We ran r²SCAN on the (10-10) surface of MgRh3In2 (P-3m1) (3.9 Å film) and found that its surface formation energy is 1.86 J/m².
When the (001) surface of Pb2SeO4F2 (C2/c) (8.3 Å film) is calculated with HISS (remark: doubtful: it includes the strain energy of another functional's geometry), the surface formation energy is 0.24 J/m².
We ran MACE-MPA-0 (machine-learned potential) on the (110) surface of Ni2AgAl3 (P4/mmm) (10.2 Å film) and found that its surface formation energy is 1.26 J/m².
When the (100) surface plane of TaRhNiZn (I-4m2) (thickness t = 3.9 Å) is calculated with r²SCAN, the surface formation energy is 2.28 J/m².
When the (001) surface plane of ScTiSi (P4/nmm) (thickness t = 7.2 Å) is calculated with r²SCAN, the surface formation energy is 1.06 J/m².
We ran MACE-MPA-0 (machine-learned potential) on the (100) surface of ZrTiAs (I4/mmm) (5.6 Å film) and found that its surface formation energy is 1.69 J/m².
We ran EAM (force field) on the (001) surface plane of Ta3Al (Cmcm) (thickness t = 7.0 Å) and found that its surface formation energy is 1.65 J/m².
We ran GGA-PBEsol on the (110) surface of Sr2InSn (Fm-3m) (8.5 Å film) and found that its surface formation energy is 0.58 J/m².
When the (001) surface plane of Ti8In (I4/mmm) (thickness t = 3.9 Å) is calculated with PET-MAD-S 1.6 (machine-learned potential), the surface formation energy is 1.72 J/m².
We ran WC on the (001) surface of RuAl2 (I4/mmm) (16.8 Å film) (remark: doubtful: it includes the strain energy of another functional's geometry) and found that its surface formation energy is 1.74 J/m².
When the (001) surface plane of HT-TiPtGe (thickness t = 15.0 Å) is calculated with r²SCAN+SOC (remark: doubtful: it includes the strain energy of another functional's geometry), the surface formation energy is 2.04 J/m².
We ran HISS on the (11-20) surface plane of CuCoS2 (R-3m) (thickness t = 5.0 Å) (remark: doubtful: it includes the strain energy of another functional's geometry) and found that its surface formation energy is 1.05 J/m².
When the (10-10) surface plane of Hf2GaN (P63/mmc) (thickness t = 5.5 Å) is calculated with HSE12 (remark: doubtful: it includes the strain energy of another functional's geometry), the surface formation energy is 2.17 J/m².
We ran GGA-PBEsol on the (001) surface of Au4Al (P213) (13.8 Å film) and found that its surface formation energy is 1.24 J/m².
When the (110) surface of Hf3RuCu2 (P4/mmm) (9.1 Å film) is calculated with r²SCAN, the surface formation energy is 1.87 J/m².
We ran GGA-PBEsol on the (111) surface of YbIn3 (Pm-3m) (13.2 Å film) and found that its surface formation energy is 0.84 J/m².
When the (11-20) surface plane of RhCu2Al3 (P-3m1) (thickness t = 4.2 Å) is calculated with r²SCAN, the surface formation energy is 1.47 J/m².
When the (110) surface plane of Ca2YAg (P4mm) (thickness t = 10.3 Å) is calculated with GGA-PBEsol, the surface formation energy is 0.69 J/m².
When the (001) surface plane of ZrPtPd2 (Cmcm) (thickness t = 6.9 Å) is calculated with EAM (force field), the surface formation energy is 1.68 J/m².
When the (110) surface plane of V2MoMn (F-43m) (thickness t = 6.2 Å) is calculated with HSE (remark: doubtful: it includes the strain energy of another functional's geometry), the surface formation energy is 3.32 J/m².
We ran GGA-PBEsol on the (001) surface plane of Sc8Ta (I4/mmm) (thickness t = 9.0 Å) and found that its surface formation energy is 1.27 J/m².
When the (100) surface plane of YAu2Al2 (I4/mmm) (thickness t = 8.2 Å) is calculated with r²SCAN, the surface formation energy is 1.39 J/m².
When the (11-20) surface plane of 2H-aluminium phosphide (thickness t = 7.7 Å) is calculated with DFT-LDA (remark: doubtful: it includes the strain energy of another functional's geometry), the surface formation energy is 0.98 J/m².
We ran HISS+SOC on the (110) surface of AuCu2 (I4/mmm) (4.3 Å film) (remark: doubtful: it includes the strain energy of another functional's geometry) and found that its surface formation energy is 1.14 J/m².
When the (110) surface plane of CoNiZn2 (Fm-3m) (thickness t = 6.0 Å) is calculated with GGA-PBEsol, the surface formation energy is 2.01 J/m².
When the (10-10) surface plane of Mg2Ga (P63/mmc) (thickness t = 10.8 Å) is calculated with HSE (remark: doubtful: it includes the strain energy of another functional's geometry), the surface formation energy is 0.57 J/m².
We ran PET-MAD-S 1.6 (machine-learned potential) on the (001) surface plane of Pd8GaGe2 (Immm) (thickness t = 5.8 Å) and found that its surface formation energy is 1.35 J/m².
We ran r²SCAN on the (100) surface of InAlAsSb (Pmmn) (22.5 Å film) (remark: doubtful: it includes the strain energy of another functional's geometry) and found that its surface formation energy is 0.24 J/m².
When the (010) surface plane of TaRh2 (Cmcm) (thickness t = 11.9 Å) is calculated with WC (remark: doubtful: it includes the strain energy of another functional's geometry), the surface formation energy is 2.85 J/m².
We ran SevenNet-0 (machine-learned potential) on the (001) surface plane of FePtNi (C2) (thickness t = 10.6 Å) and found that its surface formation energy is 1.26 J/m².
When the (11-20) surface plane of Zr4GaPN2 (P-6m2) (thickness t = 6.6 Å) is calculated with DFT-LDA (remark: doubtful: it includes the strain energy of another functional's geometry), the surface formation energy is 2.11 J/m².
We ran vdW-DF3-opt1 on the (0001) surface plane of Mn (manganese metal) (P63/mmc) (thickness t = 9.9 Å) and found that its surface formation energy is 3.01 J/m².